According to r2SCAN+rVV10, a C atom (bonded to 3 H and Al; one of 3 alike) of intact adsorbed AlMe3 on Si(100)-(2×1), with one NH2 and one H on each dimer, and every NH2 on the same side of the row (coverage 0.85 per nm²) has an internuclear distance of the carbon-hydrogen bond of 1.10 angstrom, an internuclear distance of the carbon-aluminum bond of 1.99 angstrom and a height above the topmost non-hydrogen atom of the adsorbate-free surface of 1.3 angstrom.